We ran HSE12s on Ti9ZnIn2 (P4/mmm, No. 123) and found that its density of states within about 0.4 eV of the Fermi energy is 0.889 states/eV per atom. When Hf on the Zr site in L12 ZrRh3 (1 in 8) is calculated with LDA, the density of states within about 0.4 eV of the Fermi energy is 0.945 states/eV per atom. When ordered PtS0.25SeTe0.75 (P1, No. 1) is calculated with LDA, the density of states within about 0.4 eV of the Fermi energy is 0.358 states/eV per atom. When a sheet of TaWS3Te is calculated with r2SCAN, the density of states within about 0.4 eV of the Fermi energy is 0.474 states/eV per atom. We ran N12 on a neutral N vacancy (site 2 of 4) in Hf4Zr3N7 (C2/m) (42-atom cell) and found that its density of states within about 0.4 eV of the Fermi energy is 0.343 states/eV per atom. When Nb2SSe3 (P-6m2) is calculated with GAM, the density of states within about 0.4 eV of the Fermi energy is 0.739 states/eV per atom. We ran PBEsol on Ta on the Ti site in Ti3Ni2Au3 (P-62m, No. 189) (1 in 9) (remark: doubtful: the average over energy may be far from the value at the Fermi level itself, and can even change the other way) and found that its density of states within about 0.4 eV of the Fermi energy is 0.903 states/eV per atom. We ran r2SCAN on Pd3Te4 (Fd-3m, No. 227) and found that its density of states within about 0.4 eV of the Fermi energy is 0.549 states/eV per atom. We ran r2SCAN on a neutral Cu-on-Pt antisite (site 2 of 4) in Pt7Cu4 (P-1) (33-atom cell) and found that its density of states within about 0.4 eV of the Fermi energy is 0.810 states/eV per atom. We ran GAM on a neutral Ta-on-Hf antisite in HfTaB4 (P6/mmm, No. 191) (54-atom cell) and found that its density of states within about 0.4 eV of the Fermi energy is 0.245 states/eV per atom. When Pd2Hf3Si4 (C2/m) is calculated with r2SCAN, the density of states within about 0.4 eV of the Fermi energy is 0.346 states/eV per atom. We ran LDA on N substituting for O (site 2 of 2) in CaTi4O8 (R-3m) (12.5% N) and found that its density of states within about 0.4 eV of the Fermi energy is 0.414 states/eV per atom. We ran HSE06 on a neutral vacant Ca site in Ca2AgZn4Ge3 (P-4m2, No. 115) (30-atom cell) and found that its density of states within about 0.4 eV of the Fermi energy is 0.248 states/eV per atom. When Sc4O (Pm-3m, No. 221) is calculated with HSE03, the density of states within about 0.4 eV of the Fermi energy is 1.261 states/eV per atom. When AgInSbS4 (Imma) is calculated with MS-PBEl, the density of states within about 0.4 eV of the Fermi energy is 0.318 states/eV per atom. When Ga on the B site in Ta3B2 (P4/mbm, No. 127) (25% Ga) is calculated with r2SCAN (remark: doubtful: the average over energy may be far from the value at the Fermi level itself, and can even change the other way), the density of states within about 0.4 eV of the Fermi energy is 0.312 states/eV per atom. We ran r2SCAN on HfPtNi4 (F-43m) and found that its density of states within about 0.4 eV of the Fermi energy is 1.012 states/eV per atom. We ran HSE06 on the (11-20) face of ScS (P6_3/mmc, No. 194) (7.2 Å film) and found that its density of states within about 0.4 eV of the Fermi energy is 0.481 states/eV per atom. When La substituting for Hf (site 4 of 4) in Hf4TaSe5Te5 (P3m1) (1 in 12) is calculated with HISS, the density of states within about 0.4 eV of the Fermi energy is 0.187 states/eV per atom. When Mo on the W site in Ti3WAl2 (P4/mmm, No. 123) (1 in 4) is calculated with HSE06, the density of states within about 0.4 eV of the Fermi energy is 0.435 states/eV per atom. We ran SG4 on Ti on the Zr site in ZrNi2Si2 (I4/mmm, No. 139) (1 in 5) and found that its density of states within about 0.4 eV of the Fermi energy is 0.631 states/eV per atom. We ran PBEsol on Mn substituting for Ge in β-MoGe2 (I4/mmm) (25% Mn) and found that its density of states within about 0.4 eV of the Fermi energy is 0.600 states/eV per atom, its electron spin polarization in an energy window around EF is 42.79 %, its total spin magnetic moment of the cell is 3.053 Bohr magnetons and its maximum spin magnetic moment on a single atom is 3.048 Bohr magnetons. We ran PBEsol on Bi on the Sb site (site 2 of 3) in ordered CoAs0.25Sb0.75 (Pmm2, No. 25) (1 in 12) and found that its density of states within about 0.4 eV of the Fermi energy is 0.715 states/eV per atom. When V3Ru5 (Pbam, No. 55) is calculated with r2SCAN, the density of states within about 0.4 eV of the Fermi energy is 0.520 states/eV per atom.